First-principles data

1. gaseous C3H5 (SMILES [CH]1CC1): ωB97M-V//ωB97X-D3(BJ) (remark: not checked against measurements) adiabatic ionization energy (the cation is rearranged) 6.79 eV
2. gaseous GeBr4, name: germanium tetrabromide: r2SCAN-D4//ωB97X-D3(BJ) (remark: not checked against measurements) adiabatic ionization energy 10.08 eV, vertical electron affinity 1.43 eV, adiabatic electron affinity 2.42 eV, anion vertical detachment energy 3.42 eV
3. gaseous SnF4(CO), name: carbonyltetrafluorotin: ωB97M-V//ωB97X-D3(BJ) (remark: not checked against measurements; DFT may falsely share the charge between the ion's pieces) adiabatic ionization energy (the cation is in loosely held pieces) 12.37 eV
4. gaseous Rh(C2H4)(CO), name: carbonyl(ethylene)rhodium: CCSD(T)//ωB97X-D3(BJ) (remark: not checked against measurements; a ground state's spin is unsure) adiabatic ionization energy 7.20 eV
5. gaseous CF2SH: ωB97M-V//ωB97X-D3(BJ) (remark: not checked against measurements) adiabatic ionization energy 7.50 eV
6. gaseous [GaBr3]2, name: gallium tribromide dimer: B2GP-PLYP-D3(BJ)//ωB97X-D3(BJ) (remark: not checked against measurements) adiabatic ionization energy 9.51 eV, vertical electron affinity 0.97 eV, adiabatic electron affinity (the anion is rearranged) 2.41 eV, anion vertical detachment energy (the anion is rearranged) 4.69 eV
7. gaseous AlMeEt, name: ethyl(methyl)aluminium: B2GP-PLYP-D3(BJ)//ωB97X-D3(BJ) adiabatic ionization energy 6.05 eV
8. gaseous CrCp, name: (cyclopentadienyl)chromium: B2GP-PLYP-D3(BJ)//ωB97X-D3(BJ) (remark: this method's mean absolute error is over its lab check's limit) adiabatic ionization energy 6.31 eV
9. gaseous TiO, name: titanium monoxide: PBE0-D3(BJ)//ωB97X-D3(BJ) adiabatic ionization energy 6.96 eV
10. gaseous TaI5, name: tantalum pentaiodide: PBE0-D3(BJ)//ωB97X-D3(BJ) (remark: not checked against measurements) adiabatic ionization energy (the cation is rearranged) 8.09 eV, adiabatic electron affinity 3.00 eV
11. gaseous Sc(OMe), name: methoxoscandium: B2GP-PLYP-D3(BJ)//ωB97X-D3(BJ) (remark: not checked against measurements; spin-contaminated) adiabatic ionization energy 6.26 eV, vertical electron affinity 0.12 eV, adiabatic electron affinity 0.32 eV
12. gaseous Mo(CO)(N2), name: carbonyl(dinitrogen)molybdenum: PBE0-D3(BJ)//ωB97X-D3(BJ) (remark: not checked against measurements; a ground state's spin is unsure) adiabatic ionization energy 6.50 eV, vertical electron affinity 0.99 eV, adiabatic electron affinity 1.24 eV, anion vertical detachment energy 1.39 eV
13. gaseous C5F12, name: perfluoropentane: r2SCAN-D4//ωB97X-D3(BJ) adiabatic ionization energy 11.04 eV
14. gaseous Si(GeH3)Cl3, name: trichloro(germyl)silane: PBE0-D3(BJ)//ωB97X-D3(BJ) (remark: not checked against measurements) adiabatic ionization energy 9.45 eV, adiabatic electron affinity 0.72 eV, anion vertical detachment energy 2.83 eV
15. gaseous CH3CH2OSi(CH2CH2)(OCH2CH3)2: ωB97M-V//ωB97X-D3(BJ) (remark: not checked against measurements) adiabatic ionization energy 6.26 eV
16. gaseous AlCl2(NMe2), name: dichloro(dimethylamido)aluminium: CCSD(T)//ωB97X-D3(BJ) (remark: not checked against measurements) adiabatic ionization energy 8.52 eV, adiabatic electron affinity 0.67 eV, anion vertical detachment energy 1.76 eV